Calculated properties

Within rev-vdW-DF2, SiH2I2(a) → SiHI2(a) + H(a) on Si-terminated t-MoSi2(112) predosed to a coverage of 12.1 O atoms/nm² (cell cross-section 1.24 nm^2) (remark: the layer has a lower arrangement that the search missed; the surface itself rearranges; may include a further rebuilding of the surface) is found to have a Si–H distance in the transition state, breaking bond of 1.93 Å, an abs(ν_imag) at the TS, rigid slab of 359 cm⁻¹, a total net Bader charge of the adsorbed species in the TS geometry of -0.30 e and a zero-point energy correction to the forward activation energy of -0.11 eV.

The reaction C6H6N* + H2 → aniline + H* at a full inhibitor layer of aniline (bound by aniline → C6H6N* + ½ H2; 1.9 per nm²) on bare ruthenium(0001) (simulation cell cross-section 1.57 nm²) was studied in rev-vdW-DF2//r2SCAN+rVV10 (remark: r2SCAN+rVV10 missed its lab check on layers' densities and losses), where its activation barrier from the adsorbed state equals 0.33 eV, its TS energy relative to separated reactants equals -0.07 eV, its energy change of reaction from isolated reactants to adsorbed products equals -0.86 eV, its ΔE_rxn (separated reactants → separated products) equals 1.58 eV and its desorption energy of the gaseous by-product equals 2.44 eV.

Interstitial I (I_i) in Ir (iridium) [Fm-3m] (HI and H2 partial pressures of 1 bar each, compound formation neglected) was studied in r2SCAN+rVV10 on rescaled r2SCAN geometries (remark: not checked against measurements; the small cell strains the interstitial, raising its energy), where its log₁₀ ceq (dissolved I atoms per host atom, T = 100 °C) equals -179.6, its log₁₀ ceq (dissolved I atoms per host atom, T = 400 °C) equals -102.3 and its log₁₀ ceq (dissolved I atoms per host atom, T = 800 °C) equals -66.3.

Ce:HfO2, tetragonal P42/nmc, 12.5% cation-site substitution, dopants ordered into adjacent cation planes in turn perpendicular to the polar-phase c axis (unstrained Hf28Ce4O64 supercell) was studied in DFT-LDA (remark: not checked against measurements; the tetragonal cell is distorted, and is tetragonal only on average), where its theoretical Eg (counting any defect levels) equals 2.06 eV.

Within dielectric-dependent r2SCAN hybrid on r2SCAN geometries, the 90° Shockley partial dislocation in InP (indium monophosphide) [F-43m] (Burgers vector 1/6⟨112⟩, line along ⟨110⟩, glide plane (111), core structure: glide set, with the single-period reconstruction, dipole array with cores 20 Å apart) (remark: the same calculation in r2SCAN missed its lab check) is found to have a core energy relative to the lowest-energy core structure in r2SCAN, average of the In and P cores of 0.030 eV/Å.

the dissociation of adsorbed CCCCC into adsorbed CCC and C2 on the Si-terminated (112) surface of tetragonal WSi2 was studied in harmonic transition-state theory on r2SCAN+rVV10//rev-vdW-DF2 (remark: the same calculation in rev-vdW-DF2 missed its lab check on barriers; the surface itself rearranges), where its log10(kf/s⁻¹) at 200 °C equals -8.7, its log10(kf/s⁻¹) at 300 °C equals -4.8, its log10(kf/s⁻¹) at 400 °C equals -2.0 and its log10 of the reverse rate coefficient in s⁻¹ per surface site at 300 °C, for unit coverages of the reacting species equals 0.3.

the NbOI2-type NbOCl2 monolayer (subjected to +1% biaxial strain, after structural optimization of a polar input geometry) was studied in DFT-LDA (remark: not checked against measurements), where its E_VBM − E_vac (top side) equals -6.118 eV and its vacuum-aligned CBM (top-side vacuum reference) equals -5.390 eV.

a free pair of neutral manganese and bromine atoms (most stable electronic state found within the spin-unrestricted approach) was studied in scalar-relativistic LDA (remark: unlike r2SCAN's), where its N↑ − N↓ at 0.25 Å separation equals 0.00, its N↑ − N↓ at 0.4 Å separation equals 0.00, its N↑ − N↓ at 0.7 Å separation equals 0.00 and its N↑ − N↓ at 2 Å separation equals 4.

Within PBE0-D3(BJ)//ωB97X-D3(BJ), the gas-phase dissociative ionization e⁻ + InMe(dmae) → In(dmae)⁺ + CH3 + 2 e⁻ (dmae: 2-dimethylaminoethoxo) (remark: not checked against measurements) is found to have a 0 K thermochemical threshold energy of 8.25 eV.

Within ωB97X-D3(BJ), the transition state of the gas-phase abstraction Co(tmeda)Cl2 + CH3 → Co(CH3N(CH3)CH2CHN(CH3)CH3)Cl2 + CH4 (triplet path; tmeda: tetramethylethylenediamine) (remark: spin-contaminated) is found to have a magnitude of the imaginary vibrational frequency of 1757 cm⁻¹, a net Hirshfeld charge on the first reactant moiety of 0.01 e and a total spin population on the atoms of the first reactant of 2.52.

Within rev-vdW-DF2//r2SCAN+rVV10, the reaction N(surface) + 3 HF(g) → 3 F(surface) + NH3(g) on rearranged form of bare β-Si3N4(0001), after replacing 1.3 N per nm² by 3 F each (1.50 nm² cell) (remark: not checked against measurements; a rebuilt layer, which a real surface needn't reach; its edge-sharing tetrahedra may be unusually reactive) is found to have an average reaction energy from zero to this coverage of -8.03 eV and a mean differential reaction energy over the coverage step from 0.7 per nm² to this coverage of -8.64 eV.

One CH4 molecule in a-SiO2 with a low mass density (most stable site in a single supercell, center 3.5 Å from the nearest unperturbed host atom, shortest guest–host distance d(H–O) = 2.76 Å, static) was studied in r2SCAN+rVV10 (remark: the glass is a bond-switching model), where its net molecular charge (Bader) equals 0.00 e, its longest molecular bond length equals 1.093 Å, its greatest distance moved by any atom of the glass equals 0.03 Å and its strain energy of the glass network equals 0.00 eV.

Within RPBE on r2SCAN geometries, Co diffusion via vacancies in Ti2CN [I41/amd] (ordered alloy, substitutional on the Ti site, paired with a Ti vacancy) (remark: not checked against measurements) is found to have an Eb(solute–vacancy), with Eb > 0 for attraction of 0.16 eV.

gaseous Ni(iPr-amd)⁻ (singlet, rearranged, anion of: (N,N'-diisopropylacetamidinato)nickel) was studied in ωB97M-V//ωB97X-D3(BJ) (remark: spin-contaminated; lacks the spin-orbit correction), where its ΔE_elec(triplet − singlet) equals 0.17 eV.

the aqueous-phase reaction between HF and SiF3(OP(O)(OH)2) producing SiF4 and H3PO4 (1 M undissociated species in pure water, implicit solvent only) was studied in ωB97M-V/C-PCM//B3LYP-D4 (remark: checked against only a few measurements), where its Gibbs free energy of reaction at 25 °C equals -34.5 kJ mol⁻¹.

An F atom (bonded to Si) of intact adsorbed SiF4 on amorphous HfO2 with a surface OH density of 6.7 nm⁻² (surface coverage 0.84 nm⁻²) was studied in PBEsol ΔSCF on r2SCAN+rVV10 geometries (remark: not checked against measurements; one small patch, and a learned potential made the glass), where its F 1s core-level shift (CLS) from the line of F bound to Si in gas-phase SiF4 equals -4.70 eV.

Within PBEsol on HSE06 geometries, an O vacancy (charge 0; 4.4 Å into the amorphous SiO2 from the interface at the Ga face (0001) of GaN; nearest its centre are Si at 1.4 Å, Si at 1.4 Å and O at 2.3 Å) in a stack of GaN/SiO2 heterostructure formed on the polar surfaces of GaN (remark: atoms' shifts narrowly missed their lab check; one small model of the interface) is found to have a defect-induced Si 2p BE shift without final-state effects (mean of 2 atoms 1.4 Å from the defect center) of -0.15 eV, an O 1s ΔBE due to the defect (initial state, single atom, r = 2.3 Å from the defect centre) of 0.10 eV, a defect-induced O 1s BE shift without final-state effects (mean of 3 atoms 2.5 Å from the defect center) of -0.02 eV, an O 1s ΔBE due to the defect (initial state, single atom, r = 2.6 Å from the defect centre) of 0.01 eV, an O 1s ΔBE due to the defect (initial state, single atom, r = 2.7 Å from the defect centre) of -0.04 eV and an O 1s ΔBE due to the defect (initial state, single atom, r = 3.2 Å from the defect centre) of 0.02 eV.

Within transition-state theory on r2SCAN-D4//PBE0-D3(BJ), the gas-phase reaction Cu(OtBu) → Cu(OH) + Me2C=CH2 (remark: not checked against measurements; the program warned about an electronic state) is found to have a log10(k∞/s⁻¹) at 200 °C of -8.8, a log10(k∞/s⁻¹) at 300 °C of -4.9 and a log10(k∞/s⁻¹) at 400 °C of -2.1.

Si3Ge:N (P-4m2, 12.5% of Ge sites, [N] = 1.5×10²¹ cm⁻³) (ordered alloy, periodic array of neutral dopants, at the undoped r2SCAN lattice, site symmetry m, no spin-orbit coupling) was studied in HSE06 on r2SCAN geometries (remark: not checked against measurements; another form is close in energy, and other methods may prefer it; the conduction band edge is ill-defined), where its shift on doping of the fourth-lowest level into which the conduction band edge splits (majority spin) equals 0.790 eV and its spectral weight of the fourth-lowest level into which the conduction band edge splits (majority spin) equals 19 %.

The band of the Si-Cl stretch of Cl bonded to Si (2 modes per cell) at the reacting site after the step SiH2Cl2(g) → SiH2Cl* + Cl* (at an adatom and the nearest rest atom (bare Si and bare Si)) on clean Si(111)-2×2 with adatoms (1.5 nm² cell) was studied in rev-vdW-DF2 (remark: the product may have lower forms), where its mean length of the bonds involved in the stretch equals 2.092 Å.

Within LAK on r2SCAN geometries, an O atom (bonded to 1 In and 2 Ga; 3.09 Å from the defect) at interstitial H (charge -1; as a hydroxyl; nearest metals Ga at 2.5 Å, In at 2.7 Å, In at 3.0 Å, In at 3.0 Å and In at 3.3 Å) in a-InGaZnO (In:Ga:Zn = 3:1:1) (remark: such values missed their lab check; a learned potential made the glass; it may ionize in a larger cell; metals trap two of the electrons, and in HSE06 such forms are almost never as stable as charge +1; includes a lasting rearrangement of the glass) is found to have a ¹⁷O C_Q of 5.08 MHz.

the gas-phase ligand-exchange reaction SiH2Cl2 + Al(CH3)3 → SiH2ClCH3 + Al(CH3)2Cl was studied in transition-state theory with Eckart tunneling on ωB97M-V//ωB97X-D3(BJ) (remark: not checked against measurements), where its log₁₀ of the rate coefficient in cm³ molecule⁻¹ s⁻¹ at 100 °C in the high-pressure limit equals -24.0, its log₁₀ of the rate coefficient in cm³ molecule⁻¹ s⁻¹ at 200 °C in the high-pressure limit equals -22.1, its log₁₀ of the rate coefficient in cm³ molecule⁻¹ s⁻¹ at 300 °C in the high-pressure limit equals -20.8 and its log₁₀ of the rate coefficient in cm³ molecule⁻¹ s⁻¹ at 400 °C in the high-pressure limit equals -19.9.

Within PBEsol on HSE06 geometries, Sb replacing N (Sb_N) in alpha-gallium mononitride (charge +1, spin 1/2, about C1 symmetry, nucleus: Ga with 3 N at 1.91 to 1.94 Å and 1 Sb at 2.42 Å, 2.42 Å from the atom with the most spin) is found to have a ⁶⁹Ga quadrupolar coupling constant CQ of 21.6 MHz and an atomic spin population (Voronoi partitioning) of 0.029 electrons.

Within r2SCAN+rVV10, the removal of one surface atom as AlCl2(g) on initially clean Al(110) after adsorption of 13.3 Cl atoms per nm² (0.90 nm^2 surface supercell) (remark: not checked against measurements; a rebuilt layer, which a real surface needn't reach; an upper bound) is found to have a removal energy at the easiest site found, with any ligands taken from the surface of 2.70 eV.